Simulation summary

| Formula | Symmetry | Method | Remark | Result |
|---|---|---|---|---|
| IrSn2 | Fm-3m | DFT-r2SCAN | - | bulk modulus K 130 GPa |
| CaIrF6 | R-3 | r2SCAN+rVV10 | the magnetic order is undecided | largest atom-resolved magnetic moment 0.52 Bohr magnetons; μ_0M_s 0.10 T; E(lowest non-FM order) − E(FM) 0.0 meV per magnetic atom |
| Ag2InBSe4 | I-4 | r2SCAN+rVV10 | - | magnetic moment 0.00 Bohr magnetons per atom |
| manganese mononitride | F-43m | DFT-r2SCAN | - | calculated density 5.22 g/cm³; energy relative to competing phases 149 meV atom⁻¹; E_coh per atom 4.45 eV/atom; electronic density of states at the Fermi level N(EF) 0.69 per eV per atom |